GGA-PBEsol gives Co2Ag2CuRh (C2/m) an average distance from the Rh site to its 12 nearest neighbors of 2.710 Å.